DFT (r2SCAN) gives TlAlSiO4 (Pnma) a mean Bader basin volume (Tl) of 30.6 Å³, a mean Bader basin volume (Al) of 3.5 Å³, a mean Bader basin volume (Si) of 2.7 Å³ and a mean Bader basin volume (O) of 17.1 Å³.

r²SCAN+rVV10 predicts that BaSrPt (C2/m, #12) has a mean Bader basin volume (Ba) of 40.0 Å³, a mean Bader basin volume (Sr) of 39.0 Å³ and a mean Bader basin volume (Pt) of 45.0 Å³.

DFT (r2SCAN) predicts that EuAu2 (Imma, #74) has a mean Bader basin volume (Eu) of 19.7 Å³ and a mean Bader basin volume (Au) of 25.5 Å³.

DFT (r2SCAN) predicts that Hf2MnPt (P4/mmm, #123) has a mean Bader basin volume (Hf) of 14.6 Å³, a mean Bader basin volume (Mn) of 17.2 Å³ and a mean Bader basin volume (Pt) of 24.6 Å³.

DFT (r2SCAN) predicts that ordered MgTe0.5Se0.5 (R-3m, #166) has a mean Bader basin volume (Mg) of 6.5 Å³, a mean Bader basin volume (Te) of 43.0 Å³ and a mean Bader basin volume (Se) of 37.5 Å³.

DFT (r2SCAN) gives NaSr2AcO4 (P2/m, #10) a mean Bader basin volume (Na) of 9.2 Å³, a mean Bader basin volume (Sr) of 17.0 Å³, a mean Bader basin volume (Ac) of 22.3 Å³ and a mean Bader basin volume (O) of 18.1 Å³.

r²SCAN+rVV10 gives La4HfAs5 (I4, #79) a mean Bader basin volume (La) of 22.5 Å³, a mean Bader basin volume (Hf) of 16.2 Å³ and a mean Bader basin volume (As) of 33.0 Å³.

DFT (r2SCAN) gives MgHfIrPd (F-43m, #216) a mean Bader basin volume (Mg) of 5.2 Å³, a mean Bader basin volume (Hf) of 12.8 Å³, a mean Bader basin volume (Ir) of 26.8 Å³ and a mean Bader basin volume (Pd) of 21.1 Å³.

DFT (r2SCAN) predicts that FrLiZnS2 (I-4m2) has a mean Bader basin volume (Fr) of 38.5 Å³, a mean Bader basin volume (Li) of 3.3 Å³, a mean Bader basin volume (Zn) of 13.8 Å³ and a mean Bader basin volume (S) of 31.9 Å³.

DFT (r2SCAN) gives orthorhombic GdF3 a mean Bader basin volume (Gd) of 13.4 Å³ and a mean Bader basin volume (F) of 12.3 Å³.

r²SCAN+U+rVV10 predicts that ordered Cs0.5K0.5MnCl3 (C2/c, #15) has a mean Bader basin volume (Cs) of 38.6 Å³, a mean Bader basin volume (K) of 20.6 Å³, a mean Bader basin volume (Mn) of 14.5 Å³ and a mean Bader basin volume (Cl) of 37.1 Å³.

DFT (r2SCAN) predicts that BaCoZn2Ga (P4/mmm) has a mean Bader basin volume (Ba) of 26.1 Å³, a mean Bader basin volume (Co) of 16.3 Å³, a mean Bader basin volume (Zn) of 20.3 Å³ and a mean Bader basin volume (Ga) of 22.0 Å³.

r²SCAN+rVV10 gives Ag(C8H6ON4S)(PF6) (Cm) a mean Bader basin volume (S) of 15.5 Å³ and a mean Bader basin volume (F) of 14.1 Å³.

DFT (r2SCAN) predicts that Ti3Se (P42/n, #86) has a mean Bader basin volume (Ti) of 14.2 Å³ and a mean Bader basin volume (Se) of 22.2 Å³.

DFT (r2SCAN) gives Ca4CeN4 (C2/m, #12) a mean Bader basin volume (Ca) of 14.9 Å³, a mean Bader basin volume (Ce) of 17.1 Å³ and a mean Bader basin volume (N) of 20.9 Å³.

r²SCAN+U predicts that Ag2CoScF7 (Imma) has a mean Bader basin volume (Ag) of 20.0 Å³, a mean Bader basin volume (Co) of 9.0 Å³, a mean Bader basin volume (Sc) of 8.1 Å³ and a mean Bader basin volume (F) of 13.8 Å³.

DFT (r2SCAN) predicts that Zr6TiPd (I4/mmm) has a mean Bader basin volume (Zr) of 21.3 Å³, a mean Bader basin volume (Ti) of 16.5 Å³ and a mean Bader basin volume (Pd) of 26.7 Å³.

DFT (r2SCAN) predicts that Ca10Al3Ti4Ta3Si10O50 (P-1, #2) has a mean Bader basin volume (Ca) of 11.8 Å³, a mean Bader basin volume (Al) of 3.2 Å³, a mean Bader basin volume (Ti) of 6.7 Å³, a mean Bader basin volume (Ta) of 8.8 Å³, a mean Bader basin volume (Si) of 2.8 Å³ and a mean Bader basin volume (O) of 14.1 Å³.

DFT (r2SCAN) gives TiTa3W4 (Immm, #71) a mean Bader basin volume (Ti) of 10.3 Å³, a mean Bader basin volume (Ta) of 16.4 Å³ and a mean Bader basin volume (W) of 18.4 Å³.

DFT (r2SCAN) predicts that Sc3PdZn8 (R3m, #160) has a mean Bader basin volume (Sc) of 11.9 Å³, a mean Bader basin volume (Pd) of 21.3 Å³ and a mean Bader basin volume (Zn) of 16.5 Å³.

DFT (r2SCAN) predicts that Zr3Bi2Te (Cmcm) has a mean Bader basin volume (Zr) of 18.2 Å³, a mean Bader basin volume (Bi) of 31.0 Å³ and a mean Bader basin volume (Te) of 32.0 Å³.

DFT (r2SCAN) predicts that YIrSi2 (Immm) has a mean Bader basin volume (Y) of 14.4 Å³, a mean Bader basin volume (Ir) of 24.6 Å³ and a mean Bader basin volume (Si) of 15.9 Å³.

DFT (r2SCAN) gives TaRuPt2 (I4/mmm, #139) a mean Bader basin volume (Ta) of 12.0 Å³, a mean Bader basin volume (Ru) of 14.8 Å³ and a mean Bader basin volume (Pt) of 17.1 Å³.

DFT (r2SCAN) gives Cr2FeRh9 (P4/mmm, #123) a mean Bader basin volume (Cr) of 9.6 Å³, a mean Bader basin volume (Fe) of 9.9 Å³ and a mean Bader basin volume (Rh) of 14.8 Å³.